First-principles data

formula & symmetry & system & functional & remark & result \\
\hline
polar Pca2₁ phase of ZrO₂ with 3.12 cat.% Be and compensating vacancies on 1.56% of O sites & - & biaxially strained (-2%) (111) film, single Zr₃₁BeO₆₃ SQS, coherent polarization reversal, O-crossing path through Pbcm (cation planes traversed) & HSE06 on r²SCAN+rVV10 geometries & not checked against measurements & activation barrier for ferroelectric switching 147.5 meV per formula unit \\
monoclinic hafnium dioxide & #14 & calcium–niobium defect pair (Ca_Hf–Nb_Hf), charge 0, spin 1/2, about C1 symmetry, nucleus: Ca with 7 O at 2.21 to 2.40 Å, part of the defect, 2.27 Å from the atom with the most spin & PBEsol on HSE06 geometries & this charge is never the stable one; the isotropic part lacks core polarization & A_iso(⁴³Ca) 0.80 MHz; anisotropic ⁴³Ca hyperfine constant b (A∥ = a + 2b) -0.41 MHz \\
bare GaAs(110) & - & O atom (bonded to C, and to Ga of the surface) of intact adsorbed HCOOH, coverage 0.74 per nm² & r²SCAN ΔSCF on r²SCAN+rVV10 geometries & not checked against measurements & O 1s binding-energy shift excluding final-state relaxation, relative to O bound to C in gaseous HCOOH 1.83 eV \\
OH/H-terminated AlN(101̄0) (one OH on each surface Al, one H on each surface N) & - & band of the antisymmetric deformation of CH3 bonded to N (12 modes per cell) at the reacting site after the step O-H* + Hf(NMe2)4 → O-Hf(NMe2)3* + HNMe2, 0.9 nm² surface cell & PBEsol & the product may have lower forms & intensity-weighted average harmonic wavenumber 1414 cm⁻¹ \\
(100)-oriented orthorhombic Hf₀.₅Zr₀.₅O₂ on amorphous SiO₂ & - & O atom (bonded to 1 Si at 1.63 Å, 1 Hf at 2.08 Å and 1 Zr at 2.34 Å; 3.2 Å from the defect's centre; at the interface) at an O vacancy with added F (charge 0; spin moment 1 μB; 0.7 Å into the orthorhombic Hf0.5Zr0.5O2 from the interface) in a stack & r²SCAN ΔSCF on HSE06 geometries & atoms' shifts narrowly missed their lab check; one small model of the interface; the alloy is an ordered stand-in; the mean of any spin-split line & O 1s BE shift vs. the same atom without the defect -0.09 eV \\
SiO2 on the polar faces of 4H-SiC & - & Si vacancy with added 2 H (charge -1; spin moment 1 μB; 3.4 Å into the 4H-SiC from the interface at the Si face (0001) of 4H-SiC; nearest its centre are H at 0.8 Å, H at 0.8 Å and C at 1.9 Å) in a stack & PBEsol on HSE06 geometries & atoms' shifts narrowly missed their lab check; one small model of the interface & initial-state Si 2p XPS shift produced by the defect at a single atomic site 3.0 Å from its center -0.80 eV; mean initial-state Si 2p core-level shift (CLS) in binding energy due to the defect for 3 atoms at 3.1 Å from its centre -0.48 eV; defect-induced Si 2p XPS binding energy shift in the initial-state approximation, averaged over the 2 atoms forming the lower-valued of 2 sets located 3.3 Å from the center of the defect -0.85 eV; mean defect-induced chemical shift of the silicon 2p binding energy (initial state, 2 atoms, higher-valued of 2 environments at 3.3 Å from the defect centre) -0.53 eV; mean initial-state C 1s core-level shift (CLS) in binding energy due to the defect for 2 atoms at 3.7 Å from its centre -0.42 eV \\
step Ru(CH₂CHCHCH₂)(CO)₃* + O* → Ru(CH₂CHCHCH)(CO)₃* + OH* on Ru(0001) with a preadsorbed O coverage of 10.1 nm⁻² & - & supercell area of 1.59 nm² & optB88-vdW//rev-vdW-DF2 & the same calculation in rev-vdW-DF2 missed its lab check on clean surfaces' barriers; a ligand is bound by another atom than usual & energy barrier measured from the isolated adsorbed reactants 1.53 eV \\
interstitially incorporated Bi in amorphous La₂O₃ & - & charge state 0, averaged over the lowest-energy site in each cell & r²SCAN & a learned potential made the glass & Bader charge of Bi 0.04 e; total magnetic moment 1 μ_B \\
surface step SiI₂OCH(CH₂N(CH₃)₂)(CH₃)* → SiIOCH(CH₂N(CH₃)₂)(CH₃)* + I* on the Ni/Si-terminated NiSi(010) surface (axes b < a < c) & - & - & harmonic transition-state theory on rev-vdW-DF2 & this method missed its lab check on barriers; the surface itself rearranges; a lower minimum than the products' lies just after the saddle & log₁₀(k_−1/s⁻¹), reverse step, per site with θ = 1 for each reacting adsorbate, T = 300 °C 7.1 \\
α-cristobalite SiO₂(101) surface with 4.9 single silanol groups/nm² & - & reaction La-O-H* + SiH(NMe2)3 → La-O-SiH(NMe2)2* + HNMe2 (next cycle's ligand exchange; following O-H* + LaCp3 → O-La(C5H5)2* + CpH and then O-La(C5H5)2* + H2O → O-La(C5H5)(OH)* + CpH and then O-La(C5H5)(OH)* + H2O → O-La(OH)2* + CpH; the grafted La is bonded to two O and two OH of the surface), cell area 1.63 nm² & HSE06-D3(BJ)//r²SCAN+rVV10 & not checked against measurements; the reference surface relaxed to a lower form; the starting fragment isn't quite the equation's & reactant adsorption energy (negative if bound) -1.44 eV; ΔE_rxn (separated reactants → separated products) -0.96 eV \\
polar orthorhombic (Pca21) HfO2 with Y on 9.38% of the cation sites and V on 9.38% of the cation sites & - & stress-free, one quasi-random Hf26Y3V3O64 cell, lowest unconstrained path found for polarization reversal in 32 formula units & PBEsol & not checked against measurements; the path passes a structure below both polar states & activation barrier for ferroelectric switching 22.6 meV per formula unit \\
Ge adatom defect in free-standing monolayer MoTe₂ (2H phase) & - & - & HSE06 & the defect holds the carrier little better than the perfect sheet does; a charge is only barely stable; such values missed their lab check & E(0/-) - E_VBM 1.56 eV; E_CBM - E(0/-) 0.01 eV; charge-state transition energy E(0/-1) on the absolute vacuum scale -3.65 eV \\
titanium(IV) carbide & #225 & Sc dissolved, Δμi ≤ 0 and vacancy E_f ≥ 0 as the only bounds on the rich limits, no limits from other compounds & r²SCAN & this method missed its lab check; this route is in doubt & Q (V_Ti mechanism, equilibrium, Ti-rich, from the most stable site) 10.80 eV; equilibrium Ea for Ti-vacancy-assisted diffusion from the ground-state site, C-rich 10.00 eV \\
θ-aluminium oxide & #12 & fluorine–fluorine defect pair (F_O–F_O), charge +1, spin 1/2, on the O site with 3 Al at a mean 1.83 Å and the O site with 3 Al at a mean 1.79 Å, about C1 symmetry, nucleus: Al with 3 O at 1.75 to 1.80 Å and 1 F at 1.98 Å, 2.71 Å from the atom with the most spin & DD-PBE0 on HSE06 geometries & this charge is never the stable one & ²⁷Al nuclear quadrupole coupling constant (NQCC) 17.8 MHz; spin density integrated over the atom's Voronoi cell 0.239 electrons \\
4H-carborundum & - & magnesium–scandium defect pair (Mg_Si–Sc_Si), 4H polytype, charge -1, spin 1, on the hexagonal site of Si and the quasi-cubic site of Si, about C1 symmetry, nucleus: Si with 4 C at 1.85 to 1.89 Å, 3.44 Å from the atom with the most spin & PBEsol on HSE06 geometries & the ground state is unsure; the isotropic part lacks core polarization & ²⁹Si Fermi contact term 8.96 MHz; anisotropic ²⁹Si hyperfine constant b (A∥ = a + 2b) -0.67 MHz \\
InGaZnO₄ (amorphous, surface OH: 6.9 nm⁻²) & - & band of the O-H stretch of hydrogen-bonded OH bonded to two Zn (one mode per cell) at the reacting site before the step O-H* + O-SiH2(NHtBu)* → (O)2SiH2* + tBuNH2 (earlier: SiH2(NHtBu)2 binds at O-H and loses NHtBu as tBuNH2), 1.2 nm² surface cell & r²SCAN+rVV10 & one small patch, and a learned potential made the glass & mean bond distance of the stretching bonds 0.970 Å; Cartesian force constant of the bonded pair projected onto the bond axis 46.3 eV/Å²; hydrogen-bonding distance r(H···O) 2.20 Å \\